crystal & system & functional & remark & 0 K thermochemical limit for the reaction [eV] \\
\hline
gas-phase dissociative ionization e⁻ + Ni(dmae)2 → Ni(dmae) + dmae⁺ (rearranged) + 2 e⁻ & dmae: 2-dimethylaminoethoxo & PBE0-D3(BJ)//ωB97X-D3(BJ) & not checked against measurements & 9.09 \\
gas-phase dissociative ionization e⁻ + BMe3(SMe2) → BMe2(SMe2) + CH3⁺ + 2 e⁻ & - & CCSD(T)//ωB97X-D3(BJ) & not checked against measurements & 13.62 \\
the gas-phase dissociative electron attachment e⁻ + La(NH2)(OEt)2 → La(NH2)(OEt) + OEt⁻ & - & PBE0-D3(BJ)//ωB97X-D3(BJ) & not checked against measurements & 2.98 \\
the gas-phase dissociative electron attachment e⁻ + VH(NHMe)3 → V(NHMe)3⁻ + H & - & PBE0-D3(BJ)//ωB97X-D3(BJ) & not checked against measurements & 1.91 \\
gas-phase dissociative electron attachment e⁻ + InMe(OtBu) → InMe⁻ + OtBu & - & CCSD(T)//ωB97X-D3(BJ) & not checked against measurements & 1.86 \\
electron attachment to isolated Mn(OH)(Me-amd) followed by cleavage to the Mn(OH)⁻ anion and neutral Me-amd & Me-amd: N,N'-dimethylacetamidinato & ωB97M-V//ωB97X-D3(BJ) & not checked against measurements & 2.79 \\
reaction NbF$_{4}$(NCO)(g) + e⁻ → NbF$_{3}$(NCO)(g) + F⁻(g) & - & CCSD(T)//ωB97X-D3(BJ) & not checked against measurements & 1.88 \\
gas-phase ion-pair formation e⁻ + Sn(tBu)(NMe2) → Sn(tBu)⁻ + NMe2⁺ (rearranged) + e⁻ & - & r²SCAN-D4//ωB97X-D3(BJ) & not checked against measurements & 7.26 \\
gas-phase dissociative ionization e⁻ + Zr(NH2)3(NMe2) → Zr(NH2)3⁺ + NMe2 + 2 e⁻ & - & CCSD(T)//ωB97X-D3(BJ) & not checked against measurements & 9.64 \\
gas-phase dissociative ionization e⁻ + TaCl3(OEt) → TaCl2(OEt)⁺ + Cl + 2 e⁻ & - & CCSD(T)//ωB97X-D3(BJ) & not checked against measurements & 10.99 \\
gas-phase dissociative electron attachment e⁻ + Te(NH2)(OtBu) → Te(OtBu) + NH2⁻ & - & CCSD(T)//ωB97X-D3(BJ) & not checked against measurements & 1.69 \\
gas-phase dissociative electron attachment e⁻ + Se(OiPr)2 → Se(OiPr) + OiPr⁻ & - & PBE0-D3(BJ)//ωB97X-D3(BJ) & not checked against measurements & 0.73 \\
gas-phase dissociative electron attachment e⁻ + BMe2(CH2SiMe3) → BMe(CH2SiMe3) + CH3⁻ & - & B2GP-PLYP-D3(BJ)//ωB97X-D3(BJ) & not checked against measurements & 4.36 \\
dissociative electron attachment to Mn(OH)(acetylacetonate) in the gas phase, giving Mn(OH)⁻ + the neutral acetylacetonyl radical & acac: acetylacetonato & B2GP-PLYP-D3(BJ)//ωB97X-D3(BJ) & not checked against measurements & 3.64 \\
F⁻ + PtF$_{4}$⁺ ion-pair channel of gas-phase PtF$_{5}$ under electron impact & - & CCSD(T)//ωB97X-D3(BJ) & not checked against measurements & 10.67 \\
GeF$_{3}$(PH$_{3}$)⁺ formation from gas-phase GeF$_{4}$(PH$_{3}$) (e⁻ + GeF$_{4}$(PH$_{3}$) → GeF$_{3}$(PH$_{3}$)⁺ + F + 2e⁻) & - & CCSD(T)//ωB97X-D3(BJ) & not checked against measurements & 12.22 \\
gas-phase dissociative ionization e⁻ + La(NH2)(OEt)2 → La(NH2)(OEt) + OEt⁺ (rearranged) + 2 e⁻ & - & B2GP-PLYP-D3(BJ)//ωB97X-D3(BJ) & not checked against measurements & 10.96 \\
gas-phase dissociative ionization e⁻ + Cr(CO)4(CNMe) → Cr(CO)4⁺ + CNMe + 2 e⁻ & CNMe: methyl isocyanide & r²SCAN-D4//ωB97X-D3(BJ) & a ground state's spin is unsure & 9.72 \\
gas-phase dipolar dissociation e⁻ + Nb(iPr)Cl$_{4}$ → NbCl$_{4}$⁻ + iPr⁺ + e⁻ & - & B2GP-PLYP-D3(BJ)//ωB97X-D3(BJ) & not checked against measurements & 6.40 \\
gas-phase dissociative ionization e⁻ + Te(NEt2)(OH) → Te(NEt2) + OH⁺ + 2 e⁻ & - & CCSD(T)//ωB97X-D3(BJ) & not checked against measurements & 15.70 \\
gas-phase dissociative electron attachment e⁻ + Y(NH2)(NMe2)2 → Y(NH2)(NMe2)⁻ + NMe2 & - & CCSD(T)//ωB97X-D3(BJ) & not checked against measurements & 2.72 \\
gas-phase ion-pair formation e⁻ + SiCl3(hfac) → SiCl3⁺ + hfac⁻ + e⁻ & hfac: hexafluoroacetylacetonato & B2GP-PLYP-D3(BJ)//ωB97X-D3(BJ) & not checked against measurements & 8.03 \\
the gas-phase dissociative ionization e⁻ + CrO2(OH)(OtBu) → CrO2(OH)⁺ + OtBu + 2 e⁻ & - & r²SCAN-D4//ωB97X-D3(BJ) & not checked against measurements & 13.49 \\
the gas-phase dissociative ionization e⁻ + La(NEtMe)2(OH) → La(NEtMe)2 + OH⁺ + 2 e⁻ & - & r²SCAN-D4//ωB97X-D3(BJ) & not checked against measurements & 18.09 \\